First-principles data

Ce4PaS10 (space group I4/m) | r²SCAN | DOS at EF: 0.70 per eV per atom